Simulation summary

Task: estimate the r2SCAN meta-GGA result for LaMgSi3 in No. 63.
Answer: abs(C_Q) for Mg 4.54 MHz and highest ν_NQR(Mg) 1.33 MHz

Q: What does r2SCAN meta-GGA give for InMg2N4Nb in No. 31?
A: The abs(C_Q) for In is 74.8 MHz, the highest ν_NQR(In) is 12.4 MHz, the electric field gradient (EFG) V_zz at niobium nuclei is 3.71 ×10²¹ V/m², the η_Q(Nb) is 0.54, the abs(C_Q) for Nb is 28.7 MHz and the highest ν_NQR(Nb) is 4.67 MHz.

Q: What does r2SCAN meta-GGA give for CoNiRhTa in No. 47?
A: The abs(C_Q) for Co is 35.0 MHz, the highest ν_NQR(Co) is 7.18 MHz, the electric field gradient (EFG) V_zz at nickel nuclei is 1.71 ×10²¹ V/m², the η_Q(Ni) is 0.47, the abs(C_Q) for Ni is 6.69 MHz and the highest ν_NQR(Ni) is 3.47 MHz.

Q: What does r2SCAN meta-GGA give for TbCoH6 in R-3m?
A: The abs(C_Q) for H is 0.076 MHz and the highest ν_NQR(H) is 0.065 MHz.

Task: estimate the r2SCAN meta-GGA result for As2Cu2GeSiZr2 in No. 115.
Answer: abs(C_Q) for Ge 64.4 MHz, highest ν_NQR(Ge) 10.7 MHz, electric field gradient (EFG) V_zz at silicon nuclei -5.87 ×10²¹ V/m², η_Q(Si) 0.00, electric field gradient (EFG) V_zz at arsenic nuclei 9.64 ×10²¹ V/m² and η_Q(As) 0.00

Task: estimate the r2SCAN meta-GGA result for Ba2F2OSe2V2 in No. 139.
Answer: abs(C_Q) for V 9.16 MHz, highest ν_NQR(V) 1.95 MHz, electric field gradient (EFG) V_zz at oxygen nuclei -4.27 ×10²¹ V/m², η_Q(O) 0.00, abs(C_Q) for O 2.64 MHz and highest ν_NQR(O) 0.792 MHz

Q: What does r2SCAN meta-GGA give for LaSi6Sr2 in No. 191?
A: The abs(C_Q) for La is 4.62 MHz, the highest ν_NQR(La) is 0.990 MHz, the electric field gradient (EFG) V_zz at silicon nuclei is -2.95 ×10²¹ V/m² and the η_Q(Si) is 0.02.

Q: What does r2SCAN meta-GGA give for Ge2InSc5 in No. 140?
A: The abs(C_Q) for Ge is 24.4 MHz and the highest ν_NQR(Ge) is 4.00 MHz.

Task: estimate the r²SCAN+rVV10 result for BeCeCsSe4 in No. 11.
Answer: abs(C_Q) for Be 0.477 MHz and highest ν_NQR(Be) 0.254 MHz

Q: What does r2SCAN meta-GGA give for BrCuS3 in No. 53?
A: The abs(C_Q) for Br is 166 MHz and the highest ν_NQR(Br) is 83.4 MHz.

Task: estimate the r²SCAN+rVV10 result for CsNaAgBr3 in P21/m.
Answer: abs(C_Q) for Na 0.573 MHz, highest ν_NQR(Na) 0.328 MHz, electric field gradient (EFG) V_zz at silver nuclei -2.45 ×10²¹ V/m² and η_Q(Ag) 0.23

Q: What does r²SCAN+U+rVV10 give for Cl6MnPd in No. 162?
A: The abs(C_Q) for Cl is 51.1 MHz and the highest ν_NQR(Cl) is 26.3 MHz.

Task: estimate the r²SCAN+U result for Ba2MnNbO6 in I4/mmm.
Answer: abs(C_Q) for Mn 14.3 MHz, highest ν_NQR(Mn) 4.30 MHz, electric field gradient (EFG) V_zz at niobium nuclei -9.73 ×10²¹ V/m², η_Q(Nb) 0.00, abs(C_Q) for Nb 75.3 MHz and highest ν_NQR(Nb) 12.5 MHz

Q: What does r²SCAN+rVV10 give for C10H18BaN2O18 in No. 12?
A: The abs(C_Q) for N is 1.36 MHz and the highest ν_NQR(N) is 1.02 MHz.

Task: estimate the r²SCAN+rVV10 result for C12H10Cl2Cu2N2 in No. 14.
Answer: abs(C_Q) for Cu 31.3 MHz, highest ν_NQR(Cu) 16.2 MHz, electric field gradient (EFG) V_zz at chlorine nuclei -6.40 ×10²¹ V/m², η_Q(Cl) 0.37, abs(C_Q) for Cl 12.6 MHz and highest ν_NQR(Cl) 6.46 MHz

Task: estimate the r2SCAN meta-GGA result for Co2Nb2Ni in No. 71.
Answer: abs(C_Q) for Co 9.14 MHz, highest ν_NQR(Co) 1.84 MHz, electric field gradient (EFG) V_zz at nickel nuclei 2.86 ×10²¹ V/m², η_Q(Ni) 0.68, abs(C_Q) for Ni 11.2 MHz and highest ν_NQR(Ni) 6.01 MHz

Task: estimate the r²SCAN+rVV10 result for GeLaSb in No. 63.
Answer: abs(C_Q) for Ge 47.3 MHz, highest ν_NQR(Ge) 7.86 MHz, electric field gradient (EFG) V_zz at antimony nuclei -40.0 ×10²¹ V/m², η_Q(Sb) 0.15, abs(C_Q) for Sb 525 MHz and highest ν_NQR(Sb) 157 MHz

Task: estimate the r2SCAN meta-GGA result for Cu2Na2PuSe4 in No. 12.
Answer: abs(C_Q) for Cu 6.09 MHz and highest ν_NQR(Cu) 3.27 MHz

Task: estimate the r2SCAN meta-GGA result for lutetium nickel borocarbide in No. 139.
Answer: abs(C_Q) for Ni 9.07 MHz, highest ν_NQR(Ni) 4.53 MHz, electric field gradient (EFG) V_zz at boron nuclei -1.37 ×10²¹ V/m², η_Q(B) 0.00, abs(C_Q) for B 1.34 MHz and highest ν_NQR(B) 0.670 MHz

Q: What does r2SCAN meta-GGA give for Co3Hf4Ru in No. 139?
A: The abs(C_Q) for Ru is 8.84 MHz and the highest ν_NQR(Ru) is 2.65 MHz.

Task: estimate the r2SCAN meta-GGA result for B2Ba2MgS6 in No. 166.
Answer: abs(C_Q) for Mg 0.104 MHz, highest ν_NQR(Mg) 0.031 MHz, electric field gradient (EFG) V_zz at boron nuclei 2.48 ×10²¹ V/m², η_Q(B) 0.00, abs(C_Q) for B 2.43 MHz and highest ν_NQR(B) 1.22 MHz

Task: estimate the r2SCAN meta-GGA result for ZrSbSe in Immm.
Answer: abs(C_Q) for Sb 328 MHz, highest ν_NQR(Sb) 93.3 MHz, electric field gradient (EFG) V_zz at selenium nuclei -4.01 ×10²¹ V/m² and η_Q(Se) 0.61

Task: estimate the r2SCAN meta-GGA result for Sc9In2Al in P4/mmm.
Answer: abs(C_Q) for Al 0.909 MHz and highest ν_NQR(Al) 0.273 MHz

Task: estimate the r2SCAN meta-GGA result for Cr2MnNZn in No. 38.
Answer: abs(C_Q) for Mn 53.9 MHz, highest ν_NQR(Mn) 16.0 MHz, electric field gradient (EFG) V_zz at zinc nuclei 1.03 ×10²¹ V/m², η_Q(Zn) 0.72, abs(C_Q) for Zn 3.03 MHz and highest ν_NQR(Zn) 0.840 MHz

Q: What does r2SCAN meta-GGA give for Nb4NiGa in P4/mcc?
A: The abs(C_Q) for Ni is 23.5 MHz, the highest ν_NQR(Ni) is 11.8 MHz, the electric field gradient (EFG) V_zz at gallium nuclei is 4.92 ×10²¹ V/m², the η_Q(Ga) is 0.00, the abs(C_Q) for Ga is 20.3 MHz and the highest ν_NQR(Ga) is 10.2 MHz.

Q: What does r2SCAN meta-GGA give for BaScAsH2 in Cmcm?
A: The abs(C_Q) for Sc is 6.74 MHz, the highest ν_NQR(Sc) is 1.44 MHz, the electric field gradient (EFG) V_zz at arsenic nuclei is 2.72 ×10²¹ V/m², the η_Q(As) is 0.27, the abs(C_Q) for As is 20.4 MHz and the highest ν_NQR(As) is 10.3 MHz.

Q: What does r²SCAN+rVV10 give for BaInRb2Sb2 in No. 26?
A: The abs(C_Q) for In is 91.4 MHz and the highest ν_NQR(In) is 14.5 MHz.

Q: What does r²SCAN+rVV10 give for LaMgRbSe3 in No. 63?
A: The abs(C_Q) for La is 41.9 MHz, the highest ν_NQR(La) is 8.84 MHz, the electric field gradient (EFG) V_zz at magnesium nuclei is -1.33 ×10²¹ V/m², the η_Q(Mg) is 0.16, the abs(C_Q) for Mg is 6.40 MHz and the highest ν_NQR(Mg) is 1.91 MHz.

Task: estimate the r2SCAN meta-GGA result for NiPt6In in P4/mmm.
Answer: abs(C_Q) for In 26.8 MHz and highest ν_NQR(In) 4.45 MHz

Task: estimate the r2SCAN meta-GGA result for CrO6PdTi in No. 102.
Answer: abs(C_Q) for Ti 11.7 MHz and highest ν_NQR(Ti) 2.45 MHz

Task: estimate the r²SCAN+rVV10 result for Mg(IO3)2·4H2O in No. 14.
Answer: abs(C_Q) for I 918 MHz and highest ν_NQR(I) 274 MHz

Q: What does r2SCAN meta-GGA give for Pd2Pt3Ti in No. 65?
A: The abs(C_Q) for Pd is 72.6 MHz and the highest ν_NQR(Pd) is 21.8 MHz.